Simulation summary

RuAsSe in P2₁
functional: r2SCAN+SOC
SOC-induced valence-band spin splitting: 0.00 meV
valence-band spin-splitting coefficient α: 0.06 eV Å
spin splitting ΔCB: 72 meV